formula	functional	lowest optical phonon at the zone centre (negative if imaginary) [cm⁻¹]
Ru	LDA	207.0